* MnZn5 (space group #65): r²SCAN density 7.56 g/cc, signed distance to the hull of all other phases (positive above) 10 meV per atom, cohesion energy 1.81 eV atom⁻¹, density of states at the Fermi energy 0.35 per eV per atom
* ordered Hf0.75Zr0.25N (space group #194), interstitial S atom (S_i): r²SCAN change in total magnetization of the cell upon insertion of one S atom 0.00 μ_B
* Mn2CoSn3(001) surface (space group #65): BEEF-vdW, on RPBE's structures adsorption energy ΔE_O calculated with the BEEF-vdW functional -0.48 eV
* Sr3Zr2O7(100) surface (space group #139): r²SCAN surface energy σ 1.06 J/m2
* SiTeS (space group #14): r2SCAN+rVV10 density 3.68 g/cc, signed distance to the hull of all other phases (positive above) 17 meV per atom, cohesion energy 3.85 eV atom⁻¹
* Ba2PbGeO5 (space group #4): G0W0 with spin-orbit coupling computed E_gap 4.26 eV
* Sc2Rh (space group #139): r²SCAN ΔH_f -0.67 eV atom⁻¹
* TaCd7Zn8Sn16Sb32 (space group P-4): r2SCAN+rVV10 incompressibility 46 GPa
* ordered PbTe0.5Se0.5 (space group #166): r2SCAN+rVV10 atomic volume 31.4 Å^3/atom
* Ti2TcSi6 (space group C222), (130) surface: r²SCAN work function 4.16 eV
* NaVTeO6 (space group #163): HSE computed E_gap 2.98 eV
* MnAs2O6(0001) surface (space group #162): r2SCAN+rVV10 IP 4.88 eV
* Sb3Te2Se2(001) surface (space group #12): r2SCAN+rVV10 work function 4.12 eV
* Mg3Te2Se (space group #9), interstitial Cl atom (Cl_i): r2SCAN+rVV10 relaxation volume of one Cl interstitial 20.4 Å³, change in total magnetization of the cell upon insertion of one Cl atom 1 μ_B
* HgAu4Ge2S7 (space group #9): r²SCAN high-frequency dielectric constant ε_∞ (r2SCAN) 7.78
* Ir2OsTe8 (space group P-1): r2SCAN+rVV10 total magnetic moment per atom 0.00 μB/atom
* beta-ThSiO4: HSE total magnetic moment per atom 0.00 μB/atom
* Li2GeN2 (space group I-42d): HSE computed smallest valence-to-conduction band separation at the same k-point 4.37 eV, computed E_g^SOC 4.37 eV
* RbAuS3 (space group #15): r2SCAN+rVV10 total magnetic moment per atom 0.00 μB/atom
* ordered Mg0.5Hg0.5SiAs2(100) surface (space group #82): r²SCAN surface energy σ 0.82 J/m2
* DyWO4 (space group #13): HSE06+D3 (remark: 4f moments left out) total magnetic moment per atom 0.00 μB/atom
* C14 Laves phase ZrRu2(11-21) surface: r²SCAN surface energy σ 2.59 J/m2
* In7Ga24VN32 (space group #215): r²SCAN atomic volume 12.3 Å^3/atom
* Rb2AgNbSe4 (space group #70): r2SCAN+rVV10 density 4.52 g/cc, signed distance to the hull of all other phases (positive above) -26 meV per atom, cohesion energy 3.88 eV atom⁻¹
* Ti6Al7 (space group #83): r²SCAN density 3.80 g/cc, signed distance to the hull of all other phases (positive above) 7 meV per atom, cohesion energy 4.54 eV atom⁻¹, density of states at the Fermi energy 0.65 per eV per atom
* Li2ZnGeO4(10-2) surface (space group #7): r2SCAN+rVV10 surface energy σ 1.29 J/m2
* L21 Ni2TiGa: r²SCAN G-modulus 57 GPa, modulus of elasticity in tension 154 GPa
* Ti6Ga2O (space group Fm-3m), (111) surface: r²SCAN work function 4.33 eV
* monoclinic GaTe (space group C2/m), interstitial Ag: the study of a defect (r2SCAN+rVV10, against HSE06's band edges) E_f(defect) at E_F = (E_V + E_C)/2 for the most favorable chemical potentials 1.30 eV, energy to form the interstitial from its elemental reservoir at a mid-gap Fermi level 1.30 eV
* CaZn2Al2(213) surface (space group #139): r2SCAN+rVV10 surface energy σ 1.32 J/m2
* SrRhSi (space group P4/nmm): r²SCAN ΔH_f -0.85 eV atom⁻¹
* FeSi-type PtAl(110) surface: LDA surface energy σ 2.06 J/m2